Ga2BAs3 (#119), (1 0 0) slab, 3.8 Å film / HISS / electron affinity (EA) 3.4 eV
BaZrWN4 (#11), (1 0 0) slab, 10.9 Å film / r2SCAN+SOC / surface energy σ 1.0 J/m²
MgLaGa2Al (#119), neutral Mg on the Ga site (Mg_{Ga}), 25-atom cell / r2SCAN / D(E) averaged from about 0.4 eV below to about 0.4 eV above EF 0.371 states/eV per atom
La2Ru2Ga2C (#12) / MACE-MPA-0 (machine-learned potential) / K0 74 GPa
In4Se3S2 (#12), Sb at the Se position (Sb_{Se}) (5-fold site), 16.7% Sb / HISS / D(E) averaged from about 0.4 eV below to about 0.4 eV above EF 0.185 states/eV per atom
TaMo3C4 (Pm-3m) / r2SCAN (remark: doubtful: the cell and its end members may not have kept one structure) / formation energy referenced to the Fm-3m phases of TaC and MoC 1.690 meV atom⁻¹
ordered Mg0.2Cd0.8O (#139), (1 1 0) slab, 6.9 Å film / PBEsol / electron affinity (EA) 4.6 eV
KNO2 (P21/c), (001) surface, 10.1 Å film / LDA / calculated smallest direct gap 2.481 eV
SrPt2SnAs (#11) / r2SCAN / D(E) averaged from about 0.2 eV below to about 0.2 eV above EF 0.435 states/eV per atom
Rh3Cu (#139) / r2SCAN / length of lattice vector a 3.748 angstrom / c 15.13 angstrom / mass per unit volume 11.63 g/cc / ⟨dNN⟩ 2.650 angstrom / closest atom–atom distance 2.650 angstrom
Y2CoAg (#123), Ni at the Co position (Ni_{Co}), 1 in 8 / PET-OMat-S (machine-learned potential) / energy of substitution -0.4 eV
Sc3Pd2 (#148) / r2SCAN+SOC / D(E) averaged from about 0.4 eV below to about 0.4 eV above EF 1.012 states/eV per atom
LaScC (Pmmn) / r2SCAN / length of lattice vector a 3.562 angstrom / unit-cell edge length b 4.623 angstrom / c 8.505 angstrom
Ni2In3 (#164), Y at the In position (Y_{In}) (6-fold site), 16.7% Y / HSE06 / D(E) averaged from about 0.4 eV below to about 0.4 eV above EF 0.301 states/eV per atom
TaVMo (#129), (1 0 0) slab, 4.7 Å film / PBEsol / D(E) averaged from about 0.2 eV below to about 0.2 eV above EF 1.109 states/eV per atom
AgCuNiSn (#166), (10-10) slab, 3.8 Å film / HSE06 (remark: doubtful: it includes the strain energy of another functional's geometry) / surface energy σ 1.1 J/m²
HgP2 (#96) / PET-MAD-S 1.6 (machine-learned potential) / elastic constant C44 27.35 GPa / Poisson's ratio (Hill) 0.288 / vL (polycrystal) 3.758 km s⁻¹ / vt (polycrystal) 2.049 km s⁻¹ / ΘD (elastic) 238.3 K
InGaTe3 (#5), (1 0 0) slab, 12.8 Å film / r2SCAN / calculated bandgap 0.3 eV
GaAl3PSb3 (R3m), (11-20) surface, 6.4 Å film / HSE06 / electron affinity (EA) 4.7 eV
BaPdIn (#198) / r2SCAN+SOC / ΔEf -0.7 eV atom⁻¹
α-Sr2VO4, (1 0 0) slab, 3.8 Å film / r2SCAN / D(E) averaged from about 0.2 eV below to about 0.2 eV above EF 0.187 states/eV per atom / spin polarisation of the electronic states near the Fermi level 100 % / largest local spin magnetic moment μ_spin 0.820 μB
Ca2Pt4NiGe3 (P-4m2) / r2SCAN+SOC / D(E) averaged from about 0.4 eV below to about 0.4 eV above EF 0.607 states/eV per atom
Nb5S2 (#139), (1 1 0) slab, 11.8 Å film / r2SCAN / surface energy σ 1.6 J/m²
InAlPSb (P3m1), (11-20) surface, 6.4 Å film / PBEsol / VBM depth below vacuum 5.1 eV